compound	system	method	remark	length of the O atom's shortest bond, to W [Å]	Bader charge of the O atom [e]
interstitial oxygen atom in a metal–insulator–metal structure of orthorhombic Hf0.5Zr0.5O2 and W(001) electrodes	depth in electrode 2.9 Å (from interface 1), sheet density 7.5×10¹³ cm⁻²	r2SCAN	one site in one model	1.98	-1.33